DFT results

## Ti2FeIn in P4/mmm
r2SCAN results
formation energy per atom: -0.23 eV per atom

## Zr3Zn3Ga in Imm2
r2SCAN results
formation energy per atom: -0.39 eV per atom

## Zr4CSb2P in P-3m1
r2SCAN results
formation energy per atom: -1.03 eV per atom

## Sc6Fe2Al in Immm
r2SCAN results
formation energy per atom: -0.13 eV per atom

## NaLiHfCl6 in P-31c
r2SCAN+rVV10 results
formation energy per atom: -2.19 eV per atom

## Pd8GaAl2 in Immm
r2SCAN results
formation energy per atom: -0.61 eV per atom

## Y3ScC2 in C2/m
r2SCAN+rVV10 results
formation energy per atom: -0.45 eV per atom

## BiAlGeO5 in C2/c
r2SCAN results
formation energy per atom: -2.12 eV per atom

## RbSbSiS4 in P2_1/m
r2SCAN+rVV10 results
formation energy per atom: -0.85 eV per atom

## ScRuAs in P-62m
r2SCAN results
formation energy per atom: -1.06 eV per atom

## La2Au2Ga in P4/mbm
r2SCAN results
formation energy per atom: -0.80 eV per atom

## RaSeS2 in P-42_1m
r2SCAN+rVV10 results
formation energy per atom: -1.26 eV per atom

## SmAuBi2 in P4/nmm
r2SCAN+rVV10 results
formation energy per atom: -0.64 eV per atom

## TaFeAl in Amm2
r2SCAN results
formation energy per atom: -0.30 eV per atom

## Zr6Co5Ir in Cmmm
r2SCAN results
formation energy per atom: -0.44 eV per atom

## LaCmZr2O7 in Imma
r2SCAN results
formation energy per atom: -3.73 eV per atom

## Y8MnIn3 in P6_3mc
r2SCAN results
formation energy per atom: -0.38 eV per atom

## Rb3(B12H12)Cl in R-3m
r2SCAN results
formation energy per atom: -0.55 eV per atom

## Cs2AmO4 in I4/mmm
r2SCAN results
formation energy per atom: -2.12 eV per atom

## alpha-Mg4B2S6O25
r2SCAN results
formation energy per atom: -2.01 eV per atom

## Rb2NbBr6 in I4/mmm
r2SCAN+rVV10 results
formation energy per atom: -1.53 eV per atom

## CsTaBr6 in F-43m
r2SCAN+rVV10 results
formation energy per atom: -1.34 eV per atom

## C2H7B7ClIP2 in P21/c
r2SCAN+rVV10 results
formation energy per atom: -0.14 eV per atom

## Y8ZnP3Te4 in R-3m
r2SCAN+rVV10 results
formation energy per atom: -1.59 eV per atom

## Zr5Mn4Au in P4/mmm
r2SCAN results
formation energy per atom: -0.13 eV per atom

## ZnNbF6 in P-1
r2SCAN results
formation energy per atom: -3.00 eV per atom

## La6Sn2CO in Fm-3m
r2SCAN results
formation energy per atom: -1.18 eV per atom

## LaY3Al8 in P3m1
r2SCAN results
formation energy per atom: -0.54 eV per atom

## K2CuMnBr6 in I4/m
r2SCAN+U+rVV10 results
formation energy per atom: -1.28 eV per atom

## ZnGaON in Pmc2_1
r2SCAN results
formation energy per atom: -1.08 eV per atom

## Zr4FePt in P4/mcc
r2SCAN results
formation energy per atom: -0.40 eV per atom

## Sr4MnSn3O12 in Im-3m
r2SCAN+U results
formation energy per atom: -2.52 eV per atom